Simulation summary

α-Al2O3 (space group R-3c), Y on Al's site next to interstitial O, charge +1, spin 1/2, about C1 symmetry, nucleus: O with 3 Al at 1.82 to 1.95 Å and 1 Y at 2.08 Å, 2.38 Å from the atom with the most spin by r2SCAN on HSE06 geometries -> quadrupole coupling eQVzz/h of ¹⁷O 2.82 MHz, net spin on the atom (in its Voronoi cell) 0.031 electrons
HfO2 (space group Pca21), C on O's site next to F on O's site, charge 0, spin 1/2, on the O site with 3 Hf at a mean 2.10 Å and the O site with 4 Hf at a mean 2.18 Å, about C1 symmetry, nucleus: O with 3 Hf at 2.01 to 2.17 Å, 2.82 Å from the atom with the most spin by r2SCAN on HSE06 geometries (remark: this charge is never the stable one; the electron may be partly the host's own) -> quadrupole coupling eQVzz/h of ¹⁷O 1.66 MHz, net spin on the atom (in its Voronoi cell) 0.019 electrons